First-principles data

one layer of pseudomorphic Ir on Rh(111) by DFT (PBEsol) (remark: the added element's arrangement is assumed) -> work function φ 5.62 eV
Si, Pd_Si defect, charge +1, spin 1/2, about C3v symmetry, nucleus: Si with 4 Si at 2.35 to 2.36 Å, 5.85 Å from the atom with the most spin, mean of 3 alike by r2SCAN on HSE06 geometries -> Voronoi atomic spin population ρ 0.013 electrons
melt-quenched amorphous InGaZnO₄ (quench rate 270 K/ps), O atom (bonded to 1 In and 3 Ga; to 1 In and 2 Ga without the defect; 2.65 Å from the defect) at an O vacancy (charge 0; the missing O was bonded to 1 Ga and 2 Zn; nearest metals Ga at 1.5 Å, Zn at 1.7 Å, Zn at 1.9 Å, Ga at 2.7 Å and Ga at 2.7 Å) by LAK on r2SCAN geometries (remark: such values missed their lab check; a learned potential made the glass; includes a lasting rearrangement of the glass) -> C_Q(¹⁷O) 1.64 MHz
α-quartz SiO₂ (P3₂21), Cᵢ defect, charge -1, C1 symmetry, local vibrational mode: the 2nd highest of 2, an asymmetric Si-C-Si stretch, in a phonon gap by DFT (r2SCAN) -> fraction of the mode's kinetic energy localized on the defect's C atom 0.34, squared amplitude of the normalized mass-weighted eigenvector on an O atom close to the defect 0.27, kinetic energy fraction of the mode localized on a Si neighbor at 1.82 Å from the defect C 0.09, kinetic energy fraction of the mode localized on a Si neighbor at 1.81 Å from the defect C 0.06, angle of the mode eigenvector to the crystallographic c axis at the defect's carbon atom 56 deg
Sn_Al at the Σ5 (310)[001] STGB of CsCl-type RuAl, solute at its minimum-energy site, area per solute 0.84 nm² by DFT (r2SCAN) -> shortest Sn-Ru distance from the solute 2.60 Å, shortest Sn-Al distance from the solute 2.68 Å, net Bader charge of the Sn solute 0.09 e, Sn solute Voronoi volume 15.4 Å3
Co_3 cluster on TiN(111) with F at 100% of the next-layer N sites, minimum-energy surface-parallel geometry by r2SCAN+rVV10 (remark: an idealized termination) -> shortest Co-Co distance in the cluster 2.24 Å, shortest distance to a surface F atom 2.06 Å, total Bader charge of the cluster 0.86 e, Σm_Hirshfeld over the cluster atoms (spin only) 6.0 μ_B, energy to detach the cluster from the support with its shape held frozen (positive if bound) 0.76 eV
2H-WSe2 (P63/mmc), Sc on W's site, in the growth that favours it most, with chemical potentials relative to the elements of -4.95 eV for Sc and -1.83 eV for W by r2SCAN+rVV10 with HSE06 band edges (remark: not checked against measurements) -> E_form at the VBM (q = 0) 2.39 eV, E_form at the VBM (q = -1) 2.84 eV, E_form at the VBM (q = -2) 3.69 eV, E_form at the VBM (q = -3) 5.10 eV, formation energy for EF in the middle of the band gap 2.09 eV
5-layer WS₂ with AbA BcB CaC AbA BcB stacking, site order: bottom to top, uppercase = anion by rev-vdW-DF2 with spin-orbit coupling (remark: not checked against measurements) -> CBM at 0.53 of Γ→K vs. vacuum (top surface) -4.544 eV, layer 1 character of the conduction-band minimum (bottom layer = 1) 33 %, layer 2 character of the conduction-band minimum (bottom layer = 1) 39 %, layer 3 character of the conduction-band minimum (bottom layer = 1) 20 %, layer 4 character of the conduction-band minimum (bottom layer = 1) 6 %, layer 5 character of the conduction-band minimum (bottom layer = 1) 1 %
hydroxylated monoclinic HfO₂(-111) surface (2.3 terminal OH/nm², 2.3 bridging OH/nm²), C atom (bonded to 2 H, O and C) of intact adsorbed SiMe3(OEt), surface coverage 0.76 nm⁻² by r2SCAN ΔSCF on r2SCAN+rVV10 geometries (remark: its lab check passed, but had no case like this) -> C 1s XPS binding energy referred to the vacuum level of the surface before adsorption and calibrated to a single measured peak 291.65 eV
H_fcc/Ru(0001) at θ_H = 1, C atom (in CH4, which has no bond to the surface; bonded to 4 H) of reacted AlMe2(OiPr) (split into C4H10AlO (on Ru) and CH4 (with H from the slab, with no bond to the surface)), surface coverage 0.99 nm⁻² by PBEsol ΔSCF on r2SCAN+rVV10 geometries (remark: its lab check passed, but had no case like this; other products may be lower; the hole is probably overscreened in this small cell) -> C 1s core-electron binding energy (CEBE) from EF on a scale anchored to one measured line 284.50 eV
one Ga atom on defect-free freestanding single-layer 1T-HfSe₂ by HSE06+rVV10 on r2SCAN+rVV10 geometries (remark: the same calculation in r2SCAN+rVV10 missed its lab check) -> depth of the deepest binding site below the free-atom energy (positive if bound) 2.20 eV
In-Ga-Zn oxide (amorphous, 1:4:1 metal atomic ratio), O atom (bonded to 1 In and 2 Ga; 3.56 Å from the defect) at interstitial H (charge -1; as H on metal; nearest metals Ga at 1.6 Å, Ga at 2.9 Å, Ga at 3.1 Å, In at 3.2 Å and In at 3.2 Å) by DFT (r2SCAN) (remark: not checked against measurements; a learned potential made the glass; usually not the lowest form at this charge; includes a lasting rearrangement of the glass; without the cell's charged background, about 0.2 eV higher per unit of positive charge; with the core hole its sign may differ) -> initial-state ΔBE(O 1s) vs. the O mean in the defect-free film -0.15 eV, initial-state O 1s core-level binding energy shift relative to the same atom in the defect-free structure -0.18 eV